| Crystal | Symmetry | Theory | Result |
|---|---|---|---|
| Sn2SeTe | R-3m | r²SCAN | lattice constant a 4.384 Å; c 42.80 Å; density 6.209 g/cm³; average nearest-neighbor distance 3.079 Å |
| Y3Sc2AlN6 | P4/mmm, no. 123 | r²SCAN | formation energy -1.73 eV per atom |
| CaZn4O5 | I4/mmm, no. 139 | DD-RSH-CAM | computed minimum direct energy gap 4.514 eV |
| gallium antimonide | C2/m, no. 12 | MS-B86bl | D(E) averaged from about 0.4 eV below to about 0.4 eV above EF 0.056 states/eV per atom |